PbMgSSe (space group R3m, No. 160) by PET-MAD-S 1.6 (machine-learned potential) (remark: doubtful: it includes the strain energy of another functional's geometry) → formation energy -1.0 eV per atom
GaSbCl3I3 (space group P3, No. 143) by PBE+D3(BJ) → formation energy -0.9 eV per atom